DFT results

[r2SCAN+rVV10] ThCs5Se4 in C2/m: nearest-neighbour bond length d(Th–Se) = 2.87 angstrom, nearest-neighbour bond length d(Cs–Se) = 3.38 angstrom
[r2SCAN] Al2ZnPdSc4 in R-3m: nearest-neighbour bond length d(Sc–Pd) = 2.89 angstrom, nearest-neighbour bond length d(Sc–Al) = 2.90 angstrom, nearest-neighbour bond length d(Sc–Zn) = 2.91 angstrom
[r2SCAN+rVV10] CsNaSrCl4 in P21/m: nearest-neighbour bond length d(Na–Cl) = 2.59 angstrom, nearest-neighbour bond length d(Sr–Cl) = 2.88 angstrom, nearest-neighbour bond length d(Cs–Cl) = 3.31 angstrom
[r2SCAN] V4InC2As in P-6m2: nearest-neighbour bond length d(V–C) = 2.03 angstrom, nearest-neighbour bond length d(V–As) = 2.51 angstrom, nearest-neighbour bond length d(V–In) = 2.92 angstrom
[r2SCAN] Pt4RhLa7 in Cm: nearest-neighbour bond length d(La–Rh) = 2.86 angstrom, nearest-neighbour bond length d(La–Pt) = 2.93 angstrom
[r2SCAN] GaZnRhSc in F-43m: nearest-neighbour bond length d(Rh–Zn) = 2.70 angstrom, nearest-neighbour bond length d(Sc–Ga) = 2.70 angstrom, nearest-neighbour bond length d(Sc–Zn) = 2.70 angstrom
[r2SCAN+U] Ba2Cr2Ti4O13 in C2/m: nearest-neighbour bond length d(Ti–O) = 1.78 angstrom, nearest-neighbour bond length d(Cr–O) = 1.94 angstrom, nearest-neighbour bond length d(Ba–O) = 2.69 angstrom
[r2SCAN] CuLiF6 in C2/c: nearest-neighbour bond length d(Cu–F) = 1.76 angstrom, nearest-neighbour bond length d(Li–F) = 1.98 angstrom
[r2SCAN+rVV10] HfDy2Cs2S6 in C2/m: nearest-neighbour bond length d(Hf–S) = 2.57 angstrom, nearest-neighbour bond length d(Dy–S) = 2.73 angstrom, nearest-neighbour bond length d(Cs–S) = 3.44 angstrom
[r2SCAN+rVV10] C12H11NO2S in P-1: nearest-neighbour bond length d(C–H) = 1.08 angstrom, nearest-neighbour bond length d(C–N) = 1.16 angstrom, shortest C–C bond length = 1.22 angstrom, nearest-neighbour bond length d(C–O) = 1.34 angstrom, nearest-neighbour bond length d(C–S) = 1.66 angstrom
[r2SCAN] Ir2Rh in P4/mmm: nearest-neighbour bond length d(Rh–Ir) = 2.70 angstrom, shortest Ir–Ir bond length = 2.71 angstrom
[r2SCAN] Ga2RhBa in Cmcm: nearest-neighbour bond length d(Rh–Ga) = 2.56 angstrom, nearest-neighbour bond length d(Ba–Rh) = 3.08 angstrom
[r2SCAN] Sc8CP3Se3 in R-3m: nearest-neighbour bond length d(Sc–C) = 2.34 angstrom, nearest-neighbour bond length d(Sc–P) = 2.56 angstrom, nearest-neighbour bond length d(Sc–Se) = 2.75 angstrom
[r2SCAN] GaZnAg4 in Pnma: nearest-neighbour bond length d(Ag–Ga) = 2.64 angstrom, nearest-neighbour bond length d(Ag–Zn) = 2.67 angstrom
[r2SCAN] Pd2AgSe3 in P-3m1: nearest-neighbour bond length d(Pd–Se) = 2.45 angstrom, nearest-neighbour bond length d(Ag–Pd) = 2.84 angstrom
[r2SCAN] HfLa2SrO6 in R3: nearest-neighbour bond length d(Hf–O) = 2.08 angstrom, nearest-neighbour bond length d(La–O) = 2.34 angstrom, nearest-neighbour bond length d(Sr–O) = 2.42 angstrom
[r2SCAN+rVV10] C8H12Cl2N4Zn in P-1: nearest-neighbour bond length d(N–H) = 1.02 angstrom, nearest-neighbour bond length d(C–H) = 1.09 angstrom, nearest-neighbour bond length d(C–N) = 1.28 angstrom, nearest-neighbour bond length d(Zn–N) = 2.10 angstrom, nearest-neighbour bond length d(Zn–Cl) = 2.29 angstrom
[r2SCAN] Au3Ag2 in C2/m: nearest-neighbour bond length d(Ag–Au) = 2.90 angstrom, shortest Au–Au bond length = 2.90 angstrom
[r2SCAN] AlFeY4 in C2/m: shortest Fe–Fe bond length = 2.18 angstrom, nearest-neighbour bond length d(Y–Fe) = 2.84 angstrom, nearest-neighbour bond length d(Y–Al) = 3.12 angstrom
[r2SCAN] Mg3ScS4 in Cmmm: nearest-neighbour bond length d(Mg–S) = 2.57 angstrom, nearest-neighbour bond length d(Sc–S) = 2.60 angstrom
[r2SCAN] MgNbRu2 in P4/mmm: nearest-neighbour bond length d(Mg–Ru) = 2.70 angstrom, nearest-neighbour bond length d(Nb–Ru) = 2.70 angstrom
[r2SCAN] Ca6PdGe2 in P-62m: nearest-neighbour bond length d(Ca–Ge) = 3.00 angstrom, nearest-neighbour bond length d(Ca–Pd) = 3.06 angstrom
[r2SCAN] Al4Ga3AuCa2 in P-4m2: nearest-neighbour bond length d(Ga–Al) = 2.50 angstrom, nearest-neighbour bond length d(Au–Al) = 2.58 angstrom, nearest-neighbour bond length d(Ca–Al) = 3.24 angstrom
[r2SCAN] AuSc4SiN in Cmcm: nearest-neighbour bond length d(Sc–N) = 2.16 angstrom, nearest-neighbour bond length d(Sc–Au) = 2.66 angstrom, nearest-neighbour bond length d(Sc–Si) = 2.76 angstrom
[r2SCAN] In3Nb2Ti4 in C2/m: shortest Nb–Nb bond length = 2.76 angstrom, shortest Ti–Ti bond length = 2.81 angstrom, nearest-neighbour bond length d(Ti–In) = 2.89 angstrom
[r2SCAN+rVV10] Ga2CuSe3Br in Cm: nearest-neighbour bond length d(Cu–Se) = 2.36 angstrom, nearest-neighbour bond length d(Ga–Br) = 2.36 angstrom, nearest-neighbour bond length d(Ga–Se) = 2.40 angstrom
[r2SCAN] Co3FeHf2 in R-3m: nearest-neighbour bond length d(Fe–Co) = 2.43 angstrom, nearest-neighbour bond length d(Hf–Co) = 2.82 angstrom
[r2SCAN+rVV10] CaNp2Cl8 in C2/m: nearest-neighbour bond length d(Ca–Cl) = 2.71 angstrom, nearest-neighbour bond length d(Np–Cl) = 2.75 angstrom
[r2SCAN] η-Co6Mo6C: nearest-neighbour bond length d(Mo–C) = 2.13 angstrom, shortest Co–Co bond length = 2.34 angstrom
[r2SCAN+rVV10] ZrSrAs2 in P63/mmc: nearest-neighbour bond length d(Zr–As) = 2.76 angstrom, nearest-neighbour bond length d(Sr–As) = 3.08 angstrom
[r2SCAN+rVV10] KPHSe3 in C2/m: nearest-neighbour bond length d(H–Se) = 1.76 angstrom, nearest-neighbour bond length d(P–Se) = 2.13 angstrom, nearest-neighbour bond length d(K–Se) = 3.37 angstrom
[r2SCAN] PdNiYGe2 in I-4m2: nearest-neighbour bond length d(Ni–Ge) = 2.43 angstrom, nearest-neighbour bond length d(Pd–Ge) = 2.43 angstrom, nearest-neighbour bond length d(Y–Ge) = 3.18 angstrom